Computed values

formula	space group	system	functional	remark	result
yttrium tetraboride	P4/mbm	O_B center (site 1 of 3), 1 in 32	HSE	-	substitution energy 1.49 eV
dizirconium carbide	-	slab cut parallel to the (001) plane, about 9 Å thick, with Hf for the outermost Zr	GGA-PBEsol	-	avg. NN distance rNN 2.235 Å; distance between the outermost atomic planes 7.044 Å; nearest-neighbour separation between a substitutional atom and the host film 2.203 Å
O₄Sn₂Ti	P4₂/mbc	P_Sn center, 1 in 8	MS1	doubtful: it includes the strain energy of another functional's geometry	substitution energy 0.42 eV
Hf₂Se₆Sn	P3̄1m	atomically thin sheet, 4 layers	r2SCAN+rVV10+SOC	-	cleavage energy 0.30 J/m²